First-principles data

At the HSE06 level, Si on Hf's site next to Y on Hf's site in HfO2 [Pca21] (remark: the host may rearrange around Si_Hf–Y_Hf(+2); the host may rearrange around Y_Hf(+1)) shows an E_b (energy released on pairing) for (Si_Hf-Y_Hf)²⁺ from Si_Hf⁺ + Y_Hf⁺ of 0.46 eV.